We ran r2SCAN+rVV10 on the (010) Cs4HgCdSn2 surface (C2/m) and found that its E_surf is 0.23 J/m².
When the (021) PbMg2O4 surface (Pbam) is calculated with r²SCAN, the E_surf is 1.19 J/m².
We ran r²SCAN on the (111) TaAlSi surface (Fdd2) and found that its E_surf is 2.02 J/m².
We ran r²SCAN on the (111) Co5Pt surface (Cmmm) and found that its E_surf is 2.40 J/m².
We ran r²SCAN on the (211) ScAu2Sn surface (Fm-3m) and found that its E_surf is 0.82 J/m².
When the (100) wurtzite-derived Mg2SbN3 surface (Cmc21) is calculated with r2SCAN+rVV10, the E_surf is 1.56 J/m².
When the (111) Sc4Tc2AlSi surface (P4/mmm) is calculated with r²SCAN, the E_surf is 1.89 J/m².
We ran r²SCAN on the (114) surface of scheelite-type SrMoO4 (I41/a) and found that its E_surf is 0.66 J/m².
We ran r2SCAN+rVV10 on the (110) IrAsTe surface (P213) and found that its E_surf is 1.75 J/m².
We ran r2SCAN+rVV10 on the (410) CsRu(CN)3 surface (Fm-3m) (remark: may be polar) and found that its E_surf is 0.87 J/m².
When the (001) NaAgIn2S4 surface (Imma) is calculated with r²SCAN, the E_surf is 0.37 J/m².
We ran r²SCAN on the (100) surface of La13Bi11O24Se12 (Amm2) and found that its E_surf is 0.93 J/m².
When the (20-21) wurtzite magnesium telluride surface is calculated with r2SCAN+rVV10 (remark: perhaps lowered by a distortion), the E_surf is 0.58 J/m².
When the (011) Bi2MnTiO6 surface (P21) is calculated with r²SCAN (remark: may be polar), the E_surf is 0.81 J/m².
When the (20-21) wurtzite lithium chloride surface is calculated with r²SCAN, the E_surf is 0.35 J/m².
When the (301) CaGdTiTaO7 surface (Imma) is calculated with r²SCAN, the E_surf is 1.20 J/m².
We ran r²SCAN on the (10-4) surface of Cs2Ag (P21/m) and found that its E_surf is 0.10 J/m².
When the (013) Zr3NbN2 surface (Amm2) is calculated with GGA-PBEsol, the E_surf is 2.34 J/m².
When the (10-10) surface of Cs4Ba3Bi(CO3)4SeF3 (P-6m2) is calculated with r2SCAN+rVV10, the E_surf is 0.43 J/m².
When the (010) surface of K6AlAs2 (Ibam) is calculated with r²SCAN, the E_surf is 0.17 J/m².
When the (001) Rb6PdGe4Cl24 surface (Cm) (another termination) is calculated with r2SCAN+rVV10, the E_surf is 0.09 J/m².
We ran r²SCAN on the (01-12) surface of SrNiAl4Si2 (R-3m) (no spin) and found that its E_surf is 1.19 J/m².
We ran r²SCAN on the (110) BeB2S4 surface (I-4) and found that its E_surf is 0.66 J/m².
When the (101) Sc4ZrAu5 surface (P4/m) is calculated with r²SCAN, the E_surf is 1.44 J/m².